First-principles data

| Crystal | Symmetry | System | Functional | Remark | Result |
|---|---|---|---|---|---|
| orthorhombic Pd2Sc7Te2 | Imm2 | on the lattice of Sc7Ni2Te2 | PBEsol | - | average distance from each atom to its closest neighbor 2.713 Å; average distance from the Pd site to its 7 nearest neighbors 2.702 Å |
| hexagonal AgCoS2 | P63/mmc | on the lattice of AgMnS2 | PBEsol | - | average distance from each atom to its closest neighbor 2.284 Å; average distance from the Co site to its 6 nearest neighbors 2.219 Å |
| tetragonal MnNiTa2 | P4/mmm | on the lattice of Ta2MnRu | PBEsol | - | average distance from each atom to its closest neighbor 2.660 Å; average distance from the Ni site to its 14 nearest neighbors 2.859 Å |
| trigonal AlAs3In5N3 | P3m1 | on the lattice of In5AlN3P3 | r2SCAN | - | average distance from each atom to its closest neighbor 2.217 Å; average distance from the As site to its 4 nearest neighbors 2.484 Å |
| tetragonal BiPd5Zn | P4/mmm | +3% biaxial strain in the (001) plane, other dimensions held | r2SCAN | - | average distance from each atom to its closest neighbor 2.775 Å; shortest Zn nearest-neighbour distance 2.765 Å; distance from Zn to its farthest first-shell neighbor 2.874 Å |
| Ca5Ir3S12 | P-62m | +1.6% uniaxial strain along [1-100], other dimensions held | r2SCAN | - | average distance from each atom to its closest neighbor 2.496 Å; shortest Ca nearest-neighbour distance 2.767 Å; distance from Ca to its farthest first-shell neighbor 2.957 Å |
| Nb3Fe2Cu | P4/mmm | on the lattice of Hf3Fe2Cu | PBEsol | - | average distance from each atom to its closest neighbor 2.704 Å; mean first-shell distance at the Nb site 2.867 Å |
| monoclinic AsIr2S2Sb | P21 | +6.75% shear strain between [100] and [010] | HSE06 | - | average distance from each atom to its closest neighbor 2.381 Å; shortest Ir nearest-neighbour distance 2.364 Å; distance from Ir to its farthest first-shell neighbor 2.570 Å |
| KCuBi2O2Se2 | P-4m2 | on the lattice of AgCuBi2O2Se2 | HSE06 | - | average distance from each atom to its closest neighbor 2.546 Å; average distance from the K site to its 8 nearest neighbors 2.788 Å |
| monoclinic Mg2Pb3S5 | C2/m | on the lattice of Pb3Cd2S5 | HSE06 | - | average distance from each atom to its closest neighbor 2.690 Å; average distance from the Mg site to its 6 nearest neighbors 2.784 Å |
| cubic BaF6Zr | Fm-3m | -2.25% biaxial strain in the (110) plane, other dimensions held | HSE06 | - | average distance from each atom to its closest neighbor 2.064 Å; shortest Ba nearest-neighbour distance 2.507 Å; distance from Ba to its farthest first-shell neighbor 2.551 Å |
| tetragonal LaO6Ti2Y | P4/mmm | on the lattice of LaYSc2O6 | r2SCAN | - | average distance from each atom to its closest neighbor 2.166 Å; average distance from the Ti site to its 6 nearest neighbors 2.013 Å |
| tetragonal IrMn8 | I4/mmm | on the lattice of IrNi8 | r2SCAN | - | average distance from each atom to its closest neighbor 2.425 Å; average distance from the Mn site to its 12 nearest neighbors 2.495 Å |
| rhombohedral HfS6SnZr | R-3 | on the lattice of HfZrSnSe6 | r2SCAN+D3(BJ) | - | average distance from each atom to its closest neighbor 2.588 Å; average distance from the S site to its 3 nearest neighbors 2.594 Å |
| rhombohedral GaO3Sb | R3m | on the lattice of SbAlO3 | HSE06 | - | average distance from each atom to its closest neighbor 1.890 Å; average distance from the Ga site to its 6 nearest neighbors 1.948 Å |
| tetragonal Hg3NiTi8 | P4/mmm | on the lattice of Ti8NiZn3 | r2SCAN | - | average distance from each atom to its closest neighbor 2.706 Å; average distance from the Hg site to its 12 nearest neighbors 2.885 Å |
| orthorhombic Cu2S2SiTe | Imm2 | on the lattice of Cu2GeS2Te | r2SCAN | - | average distance from each atom to its closest neighbor 2.278 Å; average distance from the Si site to its 2 nearest neighbors 2.141 Å |
| tetragonal CdTe2Zn | P-4m2 | +3% uniaxial strain along [110], other dimensions held | HSE06 | - | average distance from each atom to its closest neighbor 2.745 Å; shortest Cd nearest-neighbour distance 2.849 Å; distance from Cd to its farthest first-shell neighbor 2.849 Å |
| cubic PdPtV6 | Pm-3 | on the lattice of Ta6PdPt | r2SCAN | - | average distance from each atom to its closest neighbor 2.623 Å; average distance from the V site to its 14 nearest neighbors 3.004 Å |
| Pt3In2 | P63/mmc | -3% uniaxial strain along [1-100], other dimensions held | r2SCAN | - | average distance from each atom to its closest neighbor 2.729 Å; shortest In nearest-neighbour distance 2.723 Å; distance from In to its farthest first-shell neighbor 2.909 Å |
| tetragonal Cr5Ir | P4/mmm | -3% biaxial strain in the (100) plane, other dimensions held | r2SCAN | doubtful | average distance from each atom to its closest neighbor 2.500 Å; shortest Ir nearest-neighbour distance 2.608 Å; distance from Ir to its farthest first-shell neighbor 2.961 Å |
| tetragonal AuGa12PtSr2 | I4/mmm | +3% biaxial strain in the (100) plane, other dimensions held | r2SCAN | - | average distance from each atom to its closest neighbor 2.694 Å; shortest Au nearest-neighbour distance 2.712 Å; distance from Au to its farthest first-shell neighbor 2.712 Å |
| orthorhombic Mo2PtRh | Cmmm | +4.5% shear strain between [100] and [010] | r2SCAN | - | average distance from each atom to its closest neighbor 2.715 Å; shortest Pt nearest-neighbour distance 2.715 Å; distance from Pt to its farthest first-shell neighbor 2.828 Å |
| Mn3AsCl2Br | Pm | on the lattice of Cd3AsCl2Br | PBEsol | - | average distance from each atom to its closest neighbor 2.492 Å; average distance from the Mn site to its 4 nearest neighbors 2.569 Å |
| orthorhombic AgLaNTi | Cmcm | on the lattice of LaZrAgN | r2SCAN | - | average distance from each atom to its closest neighbor 2.436 Å; average distance from the Ti site to its 4 nearest neighbors 2.205 Å |
| tetragonal Al3Cr4 | I4/mmm | +1.6% biaxial strain in the (001) plane, other dimensions held | r2SCAN | doubtful | average distance from each atom to its closest neighbor 2.538 Å; shortest Al nearest-neighbour distance 2.635 Å; distance from Al to its farthest first-shell neighbor 3.397 Å |
| tetragonal Ag3BiSe4 | I-42m | +2.4% biaxial strain in the (001) plane, other dimensions held | r2SCAN | - | average distance from each atom to its closest neighbor 2.669 Å; shortest Se nearest-neighbour distance 2.656 Å; distance from Se to its farthest first-shell neighbor 2.739 Å |
| rhombohedral GeSbScSe4 | R3m | +1.6% biaxial strain in the (0001) plane, other dimensions held | r2SCAN+rVV10 | - | average distance from each atom to its closest neighbor 2.704 Å; shortest Sb nearest-neighbour distance 2.756 Å; distance from Sb to its farthest first-shell neighbor 3.081 Å |
| hexagonal CaCdOS | P63mc | +1.5% uniaxial strain along [0001], other dimensions held | HSE06 | - | average distance from each atom to its closest neighbor 2.295 Å; shortest Ca nearest-neighbour distance 2.347 Å; distance from Ca to its farthest first-shell neighbor 2.347 Å |
| Sn7Se6Te | C2/m | on the lattice of Ge7Se6Te | r2SCAN | - | average distance from each atom to its closest neighbor 2.817 Å; average distance from the Sn site to its 6 nearest neighbors 2.838 Å |
| Hf2SnSe4Te2 | C2/m | on the lattice of Hf2TiSe4Te2 | r2SCAN+D3(BJ) | - | average distance from each atom to its closest neighbor 2.688 Å; average distance from the Sn site to its 6 nearest neighbors 2.696 Å |
| tetragonal AlFe2Rh2SiTi2 | P-4m2 | on the lattice of Ti2Fe2Rh2GaAl | PBEsol | - | average distance from each atom to its closest neighbor 2.541 Å; average distance from the Si site to its 8 nearest neighbors 2.537 Å |